Simulation summary

BiAsSe3 (space group P2_1/m, monoclinic) by DFT (r2SCAN) -> cell volume per atom 27.8 Å³ per atom
Ge3S2Te4 (space group P3m1, trigonal) by HSE06+D3(BJ) (remark: doubtful: it includes the strain energy of another functional's geometry) -> formation energy 0.02 eV atom⁻¹
InCu3AuCo (space group P3m1, trigonal), keeping the PdAuCu3In lattice by DFT (r2SCAN) -> density of electronic states g(E) within roughly 0.2 eV on either side of the Fermi level 0.369 states/eV per atom, electron spin polarization in an energy window around EF -21.08 %, maximum local spin moment 1.972 μB
lanthanum yttrium oxide (space group R-3, rhombohedral), R-3 ordered phase, 50% dissimilar pairs by hybrid DFT (HSE06) (remark: doubtful: a label or description may not fit the structure that was computed) -> total energy with respect to the R-3 configuration with 61% unlike-atom pairs 30.06 meV atom⁻¹
CoNi5 (space group Cmmm) by EAM (force field) -> lowest optical-branch frequency at the BZ center (negative for an imaginary mode) 185.8 cm-1
Sc4PbBaO8 (space group F-43m, cubic) by SevenNet-0 (machine-learned potential) (remark: without LO-TO splitting) -> maximum zone-center phonon frequency (no LO-TO splitting) 613 cm-1
RuOsZr8 (space group P-1, triclinic), +1.6% strain applied along the [001] axis by hybrid DFT (HSE06) -> cell volume per atom 20.9 Å³ per atom
Sr2Zn4Ga3Sn (space group P-4m2) by TPSS -> density of electronic states g(E) within roughly 0.2 eV on either side of the Fermi level 0.351 states/eV per atom
CuZr4 (space group C2/m, monoclinic) by DFT (r2SCAN) -> volumetric mass density 6.808 g/cm³, average nearest-neighbor distance 2.826 Å, unit-cell parameter a 11.15 Å, unit cell dimension b 3.226 Å, c 7.778 Å, angle β between the conventional lattice vectors a and c 131.7 degrees
KLaBaS3 (space group Cmcm, orthorhombic), keeping the BaLaAgS3 lattice by DFT-PBEsol -> calculated direct band gap 1.648 eV
Fe2NbZrP2 (space group Pmn2_1, orthorhombic), +3% [001]/[010] shear strain by hybrid DFT (HSE06) -> calculated bandgap energy 0.00 eV
Mg4HgS5 (space group I-4, tetragonal) by PBE0 -> calculated direct band gap 4.102 eV, median optical transition energy 8.427 eV
Mo5Nb3 (space group P4/mmm, tetragonal) by HSE12s -> density of electronic states g(E) within roughly 0.2 eV on either side of the Fermi level 0.396 states/eV per atom
Pt6CrTa (space group P-6m2, hexagonal) by HISS -> density of electronic states g(E) within roughly 0.2 eV on either side of the Fermi level 0.437 states/eV per atom, electron spin polarization in an energy window around EF -16.13 %, maximum local spin moment 3.531 μB
Rb2SiSb2 (space group Ibam) by DFT (LDA) -> formation energy -0.31 eV atom⁻¹
magnesium cyanamide (space group R-3m, rhombohedral), -2% strain applied along the [0001] axis by B3LYP -> calculated direct band gap 6.212 eV